Simulation summary

Formula  System  Theory  Remark  Lower limit of log10 of the uptake rate on hydroxylated Si over that on HfO2 (250 °C)  Upper limit of log10 of the uptake rate on hydroxylated Si over that on HfO2 (250 °C)
Si(100)-(2×1), with one OH and one H on each dimer, and every OH on the same side of the row versus amorphous HfO2 with 6.7 OH per nm²  initial uptake of MoO2Cl2 after the inhibitor butanethiol (100 Pa; a full layer wherever it stays), under 10 Pa of precursor  transition-state theory on r2SCAN+rVV10 (no better than guessing on published processes)  this method missed its lab check on sticking probabilities; first steps on ideal surfaces, not a film's selectivity; one patch of a glass that a learned potential made; the limits are for a further step that takes 1 s or no time; this approach missed its lab check on selectivity  -2.6  0.9